Computed values

Within r2SCAN+rVV10, rhombohedral Ba8 Cl4 N1 P3 [R-3m] is found to have a mean electron mass of 0.56 electron masses.